Task: estimate the DFT (PBEsol) result for Ti6InBi in Pm-3 (remark: without LO-TO splitting).
Answer: ω_max(Γ) 308 cm-1

Task: estimate the SevenNet-l3i5 (machine-learned potential) result for tetragonal Cl2O2Sr2Zn in I4/mmm, tetragonal (remark: without LO-TO splitting).
Answer: ω_max(Γ) 476 cm-1